DFT results

Q: What does r2SCAN meta-GGA give for an O atom (bonded to 2 In and 2 Zn; 3.56 Å from the defect) at an O vacancy holding two H (charge +2; as one H on metal and a hydroxyl; the missing O was bonded to 3 In and 1 Zn; nearest metals Zn at 1.7 Å, In at 2.2 Å, In at 2.3 Å, In at 2.5 Å and Zn at 3.0 Å) in amorphous InGaZnO4 (remark: such values missed their lab check; a learned potential made the glass)?
A: The electric quadrupole coupling constant C_Q of the O-17 nucleus is -2.48 MHz and the η$_Q$ is 0.13.

Q: What does HSE06 on r²SCAN geometries give for an O atom (bonded to 2 Ga and 1 Zn; 3.49 Å from the defect) at an O vacancy (charge +2; the missing O was bonded to 2 In and 2 Ga; nearest metals In at 2.2 Å, In at 2.5 Å, Ga at 2.5 Å, Ga at 2.6 Å and In at 3.0 Å) in a-InGaZnO (In:Ga:Zn = 2:1:1) (remark: such values missed their lab check; a learned potential made the glass; includes a lasting rearrangement of the glass)?
A: The electric quadrupole coupling constant C_Q of the O-17 nucleus is 4.09 MHz.

Q: What does HSE06 on r²SCAN geometries give for an O atom (bonded to 1 In, 1 Ga and 2 Zn; 2.66 Å from the defect) at an O vacancy holding two H (charge 0; as two H on metals; the missing O was bonded to 1 Ga and 3 Zn; nearest metals Ga at 1.9 Å, Zn at 2.0 Å, Zn at 2.0 Å, Zn at 2.3 Å and Ga at 3.4 Å) in a-InGaZnO (In:Ga:Zn = 1:3:6) (remark: such values missed their lab check; a learned potential made the glass)?
A: The electric quadrupole coupling constant C_Q of the O-17 nucleus is 3.77 MHz.

Q: What does LAK on r²SCAN geometries give for an O atom (bonded to 2 In and 1 Zn at 1.88 to 2.14 Å) in amorphous In-Ga-Zn oxide (In:Ga:Zn = 4:2:3) (defect-free, quenched sample 5) (remark: such values missed their lab check; a learned potential made the glass)?
A: The electric quadrupole coupling constant C_Q of the O-17 nucleus is 4.48 MHz.

Task: estimate the LAK on r²SCAN geometries result for an O atom (bonded to 4 In; 3.24 Å from the defect) at an O vacancy (charge 0; the missing O was bonded to 3 In; nearest metals In at 1.5 Å, In at 1.9 Å, In at 2.9 Å, In at 3.5 Å and In at 3.7 Å) in a-InGaZnO (In:Ga:Zn = 4:1:1) (remark: such values missed their lab check; a learned potential made the glass; the structure isn't a minimum in HSE06).
Answer: electric quadrupole coupling constant C_Q of the O-17 nucleus -2.68 MHz

Q: What does LAK on r²SCAN geometries give for an O atom (bonded to 1 In and 3 Zn; 2.70 Å from the defect) at interstitial H (charge -1; as a hydroxyl; nearest metals Zn at 2.4 Å, Zn at 2.5 Å, In at 2.6 Å, In at 2.6 Å and In at 3.1 Å) in a-InGaZnO (In:Ga:Zn = 5:1:6) (remark: such values missed their lab check; a learned potential made the glass; it may ionize in a larger cell; metals trap two of the electrons, and in HSE06 such forms are almost never as stable as charge +1; includes a lasting rearrangement of the glass)?
A: The electric quadrupole coupling constant C_Q of the O-17 nucleus is -1.77 MHz.

Q: What does LAK on r²SCAN geometries give for an O atom (bonded to 2 In and 1 Ga; 3.71 Å from the defect) at interstitial H (charge +1; as a hydroxyl; nearest metals Ga at 2.4 Å, In at 2.5 Å, Ga at 2.5 Å, Zn at 2.6 Å and Ga at 2.9 Å) in a-InGaZnO (In:Ga:Zn = 2:2:1) (remark: such values missed their lab check; a learned potential made the glass)?
A: The electric quadrupole coupling constant C_Q of the O-17 nucleus is 4.64 MHz.

Q: What does LAK on r²SCAN geometries give for an O atom (bonded to 1 In, 1 Ga and 1 Zn at 1.82 to 2.10 Å) in a-InGaZnO (In:Ga:Zn = 2:3:1) (defect-free, melt-quenched sample 1) (remark: such values missed their lab check; a learned potential made the glass)?
A: The electric quadrupole coupling constant C_Q of the O-17 nucleus is 3.61 MHz.

Q: What does HSE06 on r²SCAN geometries give for an O atom (bonded to 3 Ga; 1.61 Å from the defect) at an O vacancy holding two H (charge +2; as one H on metal and a hydroxyl; the missing O was bonded to 3 Ga; nearest metals Ga at 1.8 Å, Ga at 1.9 Å, Ga at 2.2 Å, Ga at 2.8 Å and Ga at 2.9 Å) in amorphous Ga2O3 (remark: such values missed their lab check; a learned potential made the glass)?
A: The electric quadrupole coupling constant C_Q of the O-17 nucleus is -4.53 MHz.

Task: estimate the r2SCAN meta-GGA result for an O atom (bonded to 1 In, 1 Ga and 2 Zn; to 2 In and 2 Zn without the defect; 3.16 Å from the defect) at an O vacancy holding one H (charge -1; as H on metal; the missing O was bonded to 1 In and 2 Zn; nearest metals Zn at 1.9 Å, Zn at 2.3 Å, Zn at 2.9 Å, In at 2.9 Å and Zn at 3.3 Å) in a-InGaZnO (In:Ga:Zn = 1:1:2) (remark: such values missed their lab check; a learned potential made the glass; it may ionize in a larger cell; metals trap two of the electrons, and in HSE06 such forms are almost never as stable as charge +1; includes a lasting rearrangement of the glass).
Answer: electric quadrupole coupling constant C_Q of the O-17 nucleus 2.98 MHz and η$_Q$ 0.36

Task: estimate the HSE06 on r²SCAN geometries result for an O atom (bonded to 3 In and 1 Ga at 2.00 to 2.27 Å) in amorphous In-Ga mixed oxide with a molar In-to-Ga ratio of 2:1 (defect-free, melt-quenched sample 2) (remark: such values missed their lab check; a learned potential made the glass).
Answer: electric quadrupole coupling constant C_Q of the O-17 nucleus -2.05 MHz

Task: estimate the LAK on r²SCAN geometries result for an O atom (of a hydroxyl; neighbours Zn at 2.06 Å (which has 4 O), In at 2.23 Å (6 O), In at 2.28 Å (5 O); H at 0.982 Å; 0.98 Å from the defect) at interstitial H (charge +1; as a hydroxyl; nearest metals In at 2.4 Å, Zn at 2.5 Å, In at 2.6 Å, Zn at 2.9 Å and In at 3.2 Å) in amorphous In-Zn oxide (In:Zn = 5:1) (remark: such values missed their lab check; a learned potential made the glass).
Answer: electric quadrupole coupling constant C_Q of the O-17 nucleus -5.26 MHz and η$_Q$ 0.76

Q: What does HSE06 on r²SCAN geometries give for an O atom (bonded to 1 Ga and 3 Zn; 3.12 Å from the defect) at an O vacancy holding one H (charge +1; as H on metal; the missing O was bonded to 1 Ga and 3 Zn; nearest metals Ga at 1.7 Å, Zn at 1.9 Å, Zn at 2.5 Å, Zn at 2.6 Å and Zn at 3.2 Å) in a-InGaZnO (In:Ga:Zn = 1:1:4) (remark: such values missed their lab check; a learned potential made the glass; includes a lasting rearrangement of the glass)?
A: The electric quadrupole coupling constant C_Q of the O-17 nucleus is 3.36 MHz.

Q: What does HSE06 on r²SCAN geometries give for an O atom (bonded to 4 In at 2.09 to 2.25 Å) in a-InGaZnO (In:Ga:Zn = 10:1:1) (defect-free, melt-quenched sample 3) (remark: such values missed their lab check; a learned potential made the glass)?
A: The electric quadrupole coupling constant C_Q of the O-17 nucleus is -2.98 MHz.

Q: What does LAK on r²SCAN geometries give for an O atom (bonded to 2 Ga and 1 Zn; 2.59 Å from the defect) at interstitial H (charge -1; as H on metal; nearest metals Zn at 1.6 Å, In at 2.1 Å, Zn at 2.5 Å, Ga at 2.5 Å and Zn at 3.2 Å) in a-InGaZnO (In:Ga:Zn = 2:1:2) (remark: such values missed their lab check; a learned potential made the glass; usually not the lowest form at this charge; includes a lasting rearrangement of the glass)?
A: The electric quadrupole coupling constant C_Q of the O-17 nucleus is 5.36 MHz.

Task: estimate the r2SCAN meta-GGA result for an O atom (bonded to 1 In and 2 Ga; 2.96 Å from the defect) at interstitial H (charge -1; as H on metal; nearest metals In at 1.8 Å, In at 1.9 Å, Ga at 3.1 Å, In at 3.2 Å and In at 3.4 Å) in amorphous In-Ga mixed oxide with a molar In-to-Ga ratio of 3:1 (remark: such values missed their lab check; a learned potential made the glass; usually not the lowest form at this charge; includes a lasting rearrangement of the glass).
Answer: electric quadrupole coupling constant C_Q of the O-17 nucleus 5.86 MHz and η$_Q$ 0.11

Task: estimate the LAK on r²SCAN geometries result for an O atom (of a hydroxyl; neighbours In at 2.17 Å (which has 5 O), In at 2.19 Å (6 O); H at 0.991 Å; 0.99 Å from the defect) at interstitial H (charge +1; as a hydroxyl; nearest metals In at 2.4 Å, In at 2.7 Å, In at 2.8 Å, In at 2.9 Å and In at 3.3 Å) in amorphous In-Zn mixed oxide with a molar In-to-Zn ratio of 2:1 (remark: such values missed their lab check; a learned potential made the glass; the sign means little, as η is near 1).
Answer: electric quadrupole coupling constant C_Q of the O-17 nucleus -5.51 MHz and η$_Q$ 0.85

Task: estimate the LAK on r²SCAN geometries result for an O atom (neighbours Ga at 1.87 Å (which has 4 O), In at 2.15 Å (6 O), In at 2.19 Å (5 O), In at 2.62 Å (5 O); 2.85 Å from the defect) at interstitial H (charge -1; as H on metal; nearest metals In at 1.7 Å, Ga at 2.6 Å, Zn at 2.7 Å, Ga at 2.8 Å and Zn at 3.1 Å) in amorphous In-Ga-Zn oxide (In:Ga:Zn = 2:1:3) (remark: such values missed their lab check; a learned potential made the glass; usually not the lowest form at this charge; includes a lasting rearrangement of the glass).
Answer: electric quadrupole coupling constant C_Q of the O-17 nucleus 3.71 MHz and η$_Q$ 0.19

Task: estimate the HSE06 on r²SCAN geometries result for an O atom (bonded to 3 In and 1 Ga at 2.01 to 2.27 Å) in a-InGaZnO (In:Ga:Zn = 3:1:1) (defect-free, melt-quenched sample 3) (remark: such values missed their lab check; a learned potential made the glass).
Answer: electric quadrupole coupling constant C_Q of the O-17 nucleus 2.90 MHz

Task: estimate the HSE06 on r²SCAN geometries result for an O atom (bonded to 3 In; 2.41 Å from the defect) at an O vacancy (charge 0; the missing O was bonded to 4 In; nearest metals In at 1.8 Å, In at 2.2 Å, In at 2.9 Å, In at 3.0 Å and In at 3.1 Å) in amorphous In2O3 (remark: such values missed their lab check; a learned potential made the glass; it may ionize in a larger cell; includes a lasting rearrangement of the glass).
Answer: electric quadrupole coupling constant C_Q of the O-17 nucleus 6.55 MHz

Task: estimate the HSE06 on r²SCAN geometries result for an O atom (bonded to 2 In and 2 Zn; 3.54 Å from the defect) at interstitial H (charge -1; as H on metal; nearest metals Zn at 1.7 Å, In at 1.9 Å, Zn at 2.6 Å, Zn at 2.8 Å and Zn at 3.2 Å) in amorphous In-Zn mixed oxide with a molar In-to-Zn ratio of 1:3 (remark: such values missed their lab check; a learned potential made the glass; usually not the lowest form at this charge).
Answer: electric quadrupole coupling constant C_Q of the O-17 nucleus -1.99 MHz

Task: estimate the r2SCAN meta-GGA result for an O atom (bonded to 3 In and 1 Zn; 3.69 Å from the defect) at interstitial H (charge -1; as a hydroxyl; nearest metals Zn at 2.4 Å, Zn at 2.6 Å, Zn at 2.7 Å, Zn at 2.7 Å and Zn at 2.9 Å) in amorphous In-Zn mixed oxide with a molar In-to-Zn ratio of 1:1 (remark: such values missed their lab check; a learned potential made the glass; it may ionize in a larger cell; metals trap two of the electrons, and in HSE06 such forms are almost never as stable as charge +1; includes a lasting rearrangement of the glass).
Answer: electric quadrupole coupling constant C_Q of the O-17 nucleus 2.66 MHz and η$_Q$ 0.55

Task: estimate the LAK on r²SCAN geometries result for an O atom (bonded to 2 Ga and 1 Zn at 1.81 to 1.99 Å) (the 3rd highest in coupling of 3 such) in amorphous Ga-Zn mixed oxide with a molar Ga-to-Zn ratio of 2:1 (defect-free, melt-quenched sample 1) (remark: such values missed their lab check; a learned potential made the glass).
Answer: electric quadrupole coupling constant C_Q of the O-17 nucleus 5.08 MHz

Q: What does HSE06 on r²SCAN geometries give for an O atom (bonded to 4 In; 3.58 Å from the defect) at interstitial H (charge -1; as a hydroxyl; nearest metals Zn at 2.3 Å, Zn at 2.5 Å, In at 2.6 Å, In at 2.6 Å and In at 2.9 Å) in a-InGaZnO (In:Ga:Zn = 3:1:2) (remark: such values missed their lab check; a learned potential made the glass; it may ionize in a larger cell; metals trap two of the electrons, and in HSE06 such forms are almost never as stable as charge +1)?
A: The electric quadrupole coupling constant C_Q of the O-17 nucleus is 2.93 MHz.